lone aluminum atom on a free-standing one-layer 1T-HfS2 membrane with one missing S atom in the top face
functional: HSE06+rVV10 on r2SCAN+rVV10 geometries
remark: not checked against measurements
penetration barrier from above, relative to the landing site: 2.34 eV
penetration barrier from below, relative to the landing site: 1.73 eV